At the r2SCAN level, La2MnPt3Ge4 (space group P-4m2) shows a states at Fermi level with spin-orbit coupling of 0.43 per eV per atom.
At the r2SCAN level, Mn6HfGe6 (space group P6/mmm) shows an electrons per atom (filled shells, Hf 5d) of 3.2, a band centre from the Fermi level (filled shells, Hf 5d) of -3.01 eV, an electrons per atom (filled shells, Mn 3d) of 5.9, a band centre from the Fermi level (filled shells, Mn 3d) of -2.29 eV, an electrons per atom (filled shells, Ge 4s) of 1.4 and a band centre from the Fermi level (filled shells, Ge 4s) of -9.25 eV.
At the r2SCAN level, Gd-155 Mossbauer data on Zr4GdLa3O14 (space group R-3m) shows an isomer shift against a source in SmPd3 (Gd) of 0.64 mm/s, a quadrupole coupling (Gd) of -12.46 mm/s, a field gradient Vzz (Gd) of -28.3 ×10²¹ V/m² and a field gradient's asymmetry (Gd) of 0.00.
According to r2SCAN+U, Fe2FrF6 (space group I41/amd) has a nearest neighbours (Fe–F) of 1.99 Å and a nearest neighbours (Fr–F) of 3.25 Å.
At the r2SCAN+U level, rosiaite-type manganese(II) antimonate shows an electrons per atom (filled shells, Mn 3d) of 5.1, a band centre from the valence band top (filled shells, Mn 3d) of -1.78 eV, an electrons per atom (filled shells, Sb 5s) of 0.7, a band centre from the valence band top (filled shells, Sb 5s) of -8.60 eV, an electrons per atom (filled shells, Sb 5p) of 1.1 and a band centre from the valence band top (filled shells, Sb 5p) of -5.21 eV.
According to r2SCAN+U+rVV10, PuTiBr6 (space group C2/m) has an other spins edge below the valence band top of 1.43 eV and an other spins edge above the conduction band bottom of 0.84 eV.
According to r2SCAN, Al2NiGd (space group Cmcm) has an absorption of a small sphere in water (400 to 700 nm) of 17 μm²/μm³ and an absorption of a small sphere in water (700 to 1350 nm) of 5.3 μm²/μm³.
At the HSE06 level, BiMg2Cs2P (space group P4mm) shows a theoretical band gap of 1.37 eV.